Computed values

## KSnS3 (potassium tin sulfide) (P-1), -4.5% biaxial strain in the (001) plane
WC results
calculated E_g (direct): 1.230 eV

## RbNaZn2Sb2 (rubidium sodium zinc antimonide) (P-3m1)
GW (G0W0@HSE06) results
calculated E_g (direct): 1.517 eV

## LiNbO3-type zinc metastannate
DFT-LDA results
calculated E_g (direct): 1.331 eV
observed: band gap = 3.4 eV

## GaIn2SbAs2 (I-4m2)
HISS results
calculated E_g (direct): 0.523 eV

## Li3H3As2 (Pm)
HSE06 hybrid DFT results
calculated E_g (direct): 2.558 eV

## Al3InP3Sb (P3m1)
DFT (PBEsol) results
calculated E_g (direct): 0.348 eV

## lithium hexafluoroantimonate (LiSbF6) (Fm-3m)
r²SCAN+D3(BJ)-ATM results
calculated E_g (direct): 6.117 eV

## CsCaLaBr6 (cesium calcium lanthanum bromide) (P312)
HSE06 hybrid DFT results
calculated E_g (direct): 5.949 eV

## Ba3In2O6 (barium indium oxide) (I4/mmm)
HSE12 results
calculated E_g (direct): 3.346 eV

## OsCs2O2F4 (C2/m)
AM05 results
calculated E_g (direct): 1.253 eV

## LiSr2CuSb2 (lithium strontium copper antimonide) (P-6m2)
TPSSh results
calculated E_g (direct): 1.280 eV

## BiSb3S6 (Cm), at 1 GPa
HISS results
calculated E_g (direct): 1.117 eV